Calculated properties

HSE06 hybrid DFT predicts that Cs2PdP2 (Cmcm) has a calculated band-gap energy of 1.5 eV.
DD-RSH-CAM with spin-orbit coupling predicts that Cs2(N3)Cl (I4/mmm) has a calculated band-gap energy of 7.4 eV.
HSE06 hybrid DFT gives alpha-quartz-type GaAsO4 (P3121) a calculated band-gap energy of 5.4 eV.
HSE06 hybrid DFT gives Cs2PdTeSe (Imm2) a calculated band-gap energy of 1.6 eV.
r2SCAN+rVV10 predicts that Ga2SiF6 (Fm-3m) has a calculated band-gap energy of 4.5 eV.
r2SCAN meta-GGA gives NaCu3O2 (Ibam) a calculated band-gap energy of 1.2 eV.
GW (G0W0@r2SCAN) predicts that NaHF2 (R-3m) has a calculated band-gap energy of 12.7 eV.
HSE06 hybrid DFT predicts that CrSeCl (Pmma) has a calculated band-gap energy of 0.7 eV.